Within DFT-PBE, Al2Ga2SiO8 (space group C2/m) is found to have a hole mass (harmonic mean over directions) of 3.158 m_e. CuCNSe (space group R3m) (constrained to the CuCNS lattice) was studied in PBE+D3, where its hole mass (harmonic mean over directions) equals 0.404 m_e.